Simulation summary

r2SCAN+rVV10 with HSE06 band edges gives Pm-3m RbCaF3(110) on Imma Zn2SnO4(100) [spinel (110)], fit 2 a hole barrier from RbCaF3 into Zn2SnO4 of -3.40 eV and an electron barrier from Zn2SnO4 into RbCaF3 of 2.50 eV.

r2SCAN+rVV10 with HSE06 band edges predicts that Fm-3m CaF2(111) on R-3 NaBiO3(0001) has a hole barrier from CaF2 into NaBiO3 of -2.44 eV and an electron barrier from NaBiO3 into CaF2 of 4.42 eV.

r2SCAN+rVV10 with HSE06 band edges predicts that V2O5(001) (P2_1/m) on top of SnS2(0001) (P-3m1) has a hole barrier from V2O5 into SnS2 of -1.94 eV and an electron barrier from SnS2 into V2O5 of -1.39 eV.

r2SCAN+rVV10 with HSE06 band edges predicts that ZnS(110) (F-43m) on top of InGaN2(100) (Pmc2_1) [wurtzite (11-20)] has a hole barrier from ZnS into InGaN2 of -0.287 eV and an electron barrier from InGaN2 into ZnS of 1.52 eV.